Compound	Symmetry	System	Theory	Calculated energy band gap [eV]
MgIr2	P63/mmc	(10-10) surface, 4.5 Å film	DFT (PBEsol)	0.0
double perovskite La₂CoMnO₆ (010) surface	P2₁/c, no. 14	10.8 Å film	HSE06 hybrid DFT	2.2